With r2SCAN+rVV10, we obtain for Tl2HgSnI4 (space group C2/m) an energy separation between the two highest valence bands of 0.94 eV. With r2SCAN, we obtain for Ca2PtIn (space group P4/mmm) a calculated energy gap including spin-orbit interaction of 0.00 eV. With r2SCAN, we obtain for MgHfP2 (space group R-3m) an imaginary part of the interband dielectric function at 0.5 eV of 0.73, an imaginary part of the interband dielectric function at 0.75 eV of 0.26, an imaginary part of the interband dielectric function at 1 eV of 0.17, an imaginary part of the interband dielectric function at 1.25 eV of 1.6, an imaginary part of the interband dielectric function at 1.5 eV of 16 and an imaginary part of the interband dielectric function at 2 eV of 25. Calculations on La6Ru2Zn (space group C2/m) with r2SCAN yield an imaginary part of the interband dielectric function at 0.5 eV of 86, an imaginary part of the interband dielectric function at 0.75 eV of 54, an imaginary part of the interband dielectric function at 1 eV of 44, an imaginary part of the interband dielectric function at 1.25 eV of 35, an imaginary part of the interband dielectric function at 1.5 eV of 30 and an imaginary part of the interband dielectric function at 2 eV of 21.